Calculated properties

Formula; Space group; System; Functional; Remark; ΔEf [eV]
YLuSc2O6; R3; neutral Y vacancy, 40-atom cell, from the pure elements; r²SCAN; -; 13.81
W3MoS5Te3; #6; V_Te[0] (site 2 of 3), 24-atom cell, from the pure elements; HSE06; doubtful: it includes the strain energy of another functional's geometry; 2.19
titanium chromium carbide (TiCrC); #160; Cr_i[0], 36-atom cell, from the pure elements; BLYP; doubtful: it includes the strain energy of another functional's geometry; 3.53
barium cerium platinum oxide (Ba2CePtO6); #225; V_O[0], 40-atom cell, from the pure elements; HSE06; doubtful: it includes the strain energy of another functional's geometry; 2.89